Computed values

Formula, System, Method, Remark, ν̃_harm [cm^-1], ν_anh (Morse estimate) [cm^-1], Harmonic wavenumber after deuteration (H → D) [cm^-1]
bare Si(001) slab with the (2×1) reconstruction, "band of the antisymmetric Si-H stretch of SiH2 bonded to C and Si (one mode per cell) at the reacting site after the step Si2H6(g) → Si2H5* + H* (at the two atoms of one dimer (bare Si and bare C)), computational cell 2.4 nm² in area", r2SCAN+rVV10, the product may have lower forms, 2185, 2106, 1579